First-principles data

compound & symmetry & case & theory & remark & result \\
\hline
Ni5Si & Cmmm & - & r2SCAN & - & electronic density of states near the Fermi level (within about 0.2 eV) 0.790 states/eV per atom; spin polarization near the Fermi level -51.30 %; maximum spin magnetic moment on a single atom 0.439 μB \\
Co1 Pt1 Se4 & P2/m, no. 10 & isolated sheet, 3 layers & LDA & - & electronic density of states near the Fermi level (within about 0.2 eV) 0.584 states/eV per atom \\
Co2GaGe2 & P-3m1 & (0001) surface, 14.1 Å film & HSE06 & - & electronic density of states near the Fermi level (within about 0.2 eV) 0.255 states/eV per atom \\
V & Im-3m & (11-20) surface, 10.7 Å film & LDA & - & electronic density of states near the Fermi level (within about 0.2 eV) 1.664 states/eV per atom \\
Al1 Zn7 & I4/mmm, no. 139 & (1 0 0) surface plane, 7.7 Å film & r2SCAN+D3(BJ) & - & electronic density of states near the Fermi level (within about 0.2 eV) 0.359 states/eV per atom \\
As2 Se1 Si1 Y4 & I$\bar{4}$m2, no. 119 & (1 0 0) surface plane, 5.7 Å film & r2SCAN+D3(BJ) & - & electronic density of states near the Fermi level (within about 0.2 eV) 0.070 states/eV per atom \\
Bi1 Cu2 Sc2 & P4/mbm, no. 127 & (1 0 1) surface plane, 10.0 Å film & HISS & - & electronic density of states near the Fermi level (within about 0.2 eV) 0.319 states/eV per atom \\
Tb1 Zn3 & Pnma, no. 62 & (0 0 1) surface plane, 4.9 Å film & PBEsol & - & electronic density of states near the Fermi level (within about 0.2 eV) 2.577 states/eV per atom; spin polarization near the Fermi level -64.83 %; maximum spin magnetic moment on a single atom 5.753 μB \\
Au2 Cu1 Ni1 Sn2 & Immm, no. 71 & (0 0 1) surface plane, 12.7 Å film & r2SCAN & doubtful & electronic density of states near the Fermi level (within about 0.2 eV) 0.524 states/eV per atom \\
IrGe & Pnma & (100) surface, 8.3 Å film & LDA & - & electronic density of states near the Fermi level (within about 0.2 eV) 0.699 states/eV per atom \\
Co3Pt4Cu & P4/mmm & (110) surface, 5.7 Å film & HSE06 & doubtful: the cells may be in different spin or electronic states, so their differences needn't come from the stated change & electronic density of states near the Fermi level (within about 0.2 eV) 0.346 states/eV per atom; spin polarization near the Fermi level -29.72 %; maximum spin magnetic moment on a single atom 2.576 μB \\
Cr1 V1 & Fd$\bar{3}$m, no. 227 & (1 1 1) surface plane, 10.0 Å film & HSE06 & - & electronic density of states near the Fermi level (within about 0.2 eV) 0.853 states/eV per atom \\
rock-salt TaC & Fm-3m & (001) surface, 4.4 Å film & r2SCAN & - & electronic density of states near the Fermi level (within about 0.2 eV) 0.334 states/eV per atom \\
Al1 Ca1 Pt2 Si1 & P4/nmm, no. 129 & (1 0 0) surface plane, 12.4 Å film & r2SCAN & - & electronic density of states near the Fermi level (within about 0.2 eV) 0.463 states/eV per atom \\
La4Sn2O & I4/mmm & (100) surface, 7.2 Å film & LDA & - & electronic density of states near the Fermi level (within about 0.2 eV) 1.290 states/eV per atom \\
Ge1 Ni2 Y1 & P6$_3$/mmc, no. 194 & (10$\bar{1}$0) surface plane, 10.5 Å film & r2SCAN+rVV10 & - & electronic density of states near the Fermi level (within about 0.2 eV) 0.639 states/eV per atom \\